DFT results

β-Si3N4(0001) with 6.0 NH2/nm² and 6.0 NH/nm², band of the Si-N stretch of NH2 bonded to Hf and Si (one mode per cell) at the reacting site after the step N-Hf(NH2)(NMe2)2* + NH3 → N-Hf(NH2)2(NMe2)* + HNMe2 (earlier: Hf(NMe2)4 binds at N-H and loses NMe2 as HNMe2, then NH3 replaces the grafted group's NMe2 with NH2, releasing HNMe2), supercell cross-section 1.5 nm² by r2SCAN+rVV10 (remark: not checked against measurements; the product may have lower forms) -> I_IR per cell (E ⊥ surface) 53 km/mol
hydroxylated (101) face of α-cristobalite SiO2 with 4.9 OH nm⁻² present as single silanols, band of the O-H stretch of hydrogen-bonded OH bonded to Si (the lower in wavenumber of 2 such; one mode per cell) at the reacting site before the step Ta-O-H* + HfCl4 → Ta-O-HfCl3* + HCl (earlier: TaCl5 binds at O-H and loses Cl as HCl, then H2O replaces the grafted group's Cl with OH, releasing HCl (four times)), supercell cross-section 1.6 nm² by DFT (PBEsol) (remark: not checked against measurements) -> I_IR per cell (E ⊥ surface) 340 km/mol
otherwise H-covered Si(110), band of the rock of CH3 bonded to Si (mixed with the wag of SiH2 bonded to C and Si; the higher in wavenumber of 2 such; 2 modes per cell) at the reacting site before the step SiH2CH3* → SiH* + CH4(g) (at two bonded surface atoms (Si-SiH2CH3 and Si-H)), 1.3 nm² cell by r2SCAN+rVV10 (remark: not checked against measurements) -> I_IR per cell (E ⊥ surface) 110 km/mol
clean monoclinic HfO2(-111) surface, band of the Si-O stretch of O bonded to two Hf and Si (mixed with the symmetric N-C stretch of CH3 bonded to N; one mode per cell) at the reacting site after the step SiMe2(NMe2)2 → SiMe2(NMe2)* + NMe2*, supercell cross-section 1.3 nm² by DFT (PBEsol) (remark: not checked against measurements; the product may have lower forms) -> I_IR per cell (E ⊥ surface) 8.1 km/mol